Computed values

SevenNet-l3i5 (machine-learned potential) run on LaIrSbO6 [No. 149], neutral interstitial fluorine (F_i), 27-atom cell, from the pure elements finished: formation energy = -1.49 eV
SCAN+rVV10 run on BaCa5As6 [No. 38] (remark: doubtful: it includes the strain energy of another functional's geometry) finished: formation energy per atom = -1.21 eV atom⁻¹
vdW-DF3-opt1 run on Ca3PtAl3Sn2 [No. 189] finished: D(E) averaged from about 0.2 eV below to about 0.2 eV above E_F = 0.378 states/eV per atom
GGA-PBEsol run on L12 Fe3Ge, bismuth on the germanium site (BiGe), 1 in 8 finished: length of lattice vector a = 3.612 angstrom, average distance from the impurity site to the 12 nearest atoms = 2.643 angstrom, atomic volume change ΔΩ/Ω_0 = 2.456 %
MS1 run on YMnCrSi2 [No. 119], copper on the manganese site (CuMn), 1 in 5 finished: D(E) averaged from about 0.4 eV below to about 0.4 eV above E_F = 0.416 states/eV per atom, spin polarisation in the vicinity of the Fermi level = -8.75 %, total magnetic moment per cell = 2.694 Bohr magnetons, highest spin moment of any atom = 3.330 Bohr magnetons
LDA run on Cd3HgS2Se2 [R3m], (11-20) surface, 6.3 Å film (remark: doubtful: it includes the strain energy of another functional's geometry) finished: surface energy = 0.45 J m-2
GGA-PBEsol run on Ti4Al3, (0001) film, about 11 Å thick, with In for the outermost Al finished: average nearest-neighbor distance = 2.721 angstrom, z_max − z_min of the atomic positions = 9.667 angstrom, first-neighbor distance from a substitutional site to the film's host atoms = 2.835 angstrom
MACE-MPA-0 (machine-learned potential) run on Y3SeS2 [P-3m1], neutral Se vacancy, 24-atom cell, from the pure elements finished: formation energy = 3.63 eV
LDA run on Co3Zn(110) [No. 123], 8.9 Å film finished: D(E) averaged from about 0.2 eV below to about 0.2 eV above E_F = 1.342 states/eV per atom, spin polarisation in the vicinity of the Fermi level = -67.85 %, highest spin moment of any atom = 1.797 Bohr magnetons
GGA-PBEsol run on Hf5RuRh4 [No. 123] finished: D(E) averaged from about 0.2 eV below to about 0.2 eV above E_F = 0.740 states/eV per atom, elastic stiffness c11 = 208.4 GPa, elastic stiffness c12 = 215.3 GPa, elastic stiffness c13 = 170.9 GPa, elastic stiffness c33 = 250.3 GPa, elastic stiffness c44 = 62.19 GPa
HSEsol run on Sc4CP2(100) [No. 55], 12.9 Å film finished: computed electronic band gap = 0.00 eV
HSE run on Ni6Ga2N [Fm-3m] (remark: doubtful: it includes the strain energy of another functional's geometry) finished: formation energy per atom = -0.23 eV atom⁻¹
HSE run on MgZr3Ni8 [No. 8], neutral magnesium on the nickel site (MgNi) (site 4 of 4), 36-atom cell, from the pure elements (remark: doubtful: it includes the strain energy of another functional's geometry) finished: formation energy = 1.02 eV
LDA run on V6IrGe [No. 200], neutral iridium vacancy defect (Va_Ir), 32-atom cell finished: D(E) averaged from about 0.4 eV below to about 0.4 eV above E_F = 1.151 states/eV per atom
GGA-PBEsol run on MnIr2Ni6 [No. 2] (remark: not the ground state) finished: bulk modulus B_0 = 247 GPa
GGA-PBEsol run on CrPt6In [P4/mmm], Sn substituting for In, 1 in 4 finished: ΔE_sub = 0.04 eV
HSE run on Nb2IrAl3, slab model of the (10-10) surface, about 9 Å thick (on the ordered crystal's own axes), with Ga for the outermost Al finished: computed electronic band gap = 0.00 eV
HSE run on MgTe2(010) [No. 58], 14.1 Å film finished: computed electronic band gap = 1.39 eV
GGA-PBEsol run on ScZrZn2(110) [No. 123], 4.6 Å film finished: workfunction = 3.65 eV
TM run on Zr2Si [No. 140], indium on the silicon site (InSi), 1 in 8 finished: D(E) averaged from about 0.4 eV below to about 0.4 eV above E_F = 0.676 states/eV per atom
GGA-PBEsol run on TiNb2Ru6Al3(001) [No. 71], 19.4 Å film finished: workfunction = 4.62 eV
r²SCAN+SOC run on CdHgS2(110) [No. 122], 4.1 Å film finished: E_vac − E_CBM = 4.02 eV
GGA-PBEsol run on Pb4Cd2Te5Se [No. 12] (remark: doubtful: the cell and its end members may not have kept one structure) finished: ΔE_mix vs. Immm Pb2CdSe3 and Immm Pb2CdTe3 = 7.264 meV per atom
r²SCAN run on MoPd2Ge3 [No. 26], neutral molybdenum on the palladium site (MoPd) (5-fold site), 24-atom cell, from the pure elements finished: formation energy = 2.17 eV
HSE run on PuCl3 [P63/m], neutral Pu vacancy, 24-atom cell finished: total magnetic moment per cell = 22 Bohr magnetons, highest spin moment of any atom = 4.686 Bohr magnetons
MGGAC run on Ba2SnBi2 [P4/mbm], (100) surface, 16.8 Å film finished: D(E) averaged from about 0.2 eV below to about 0.2 eV above E_F = 0.344 states/eV per atom
GGA-PBEsol run on Ru3CuAl4 [No. 123] finished: formation energy per atom = -0.60 eV atom⁻¹
GGA-PBEsol run on InAl2Sb3(100) [No. 5], 6.7 Å film finished: IP = 4.81 eV
HSE run on Au8Cu [No. 139] (remark: doubtful: it includes the strain energy of another functional's geometry) finished: formation energy per atom = -0.02 eV atom⁻¹
GGA-PBEsol run on Co2Ag(10-10) [No. 164], 6.8 Å film finished: workfunction = 4.78 eV
rVV10 run on GeBi2S4 [No. 166], nanosheet, 1 layer finished: directionally averaged hole effective mass (harmonic mean) = 0.991 mₑ
r²SCAN run on GaAl6P2As5 [No. 160], zinc on the aluminum site (ZnAl) (site 6 of 6), 1 in 18 finished: length of lattice vector a = 3.974 angstrom, c lattice constant = 68.01 angstrom, average distance from the impurity site to the 4 nearest atoms = 2.418 angstrom, atomic volume change ΔΩ/Ω_0 = -0.103 %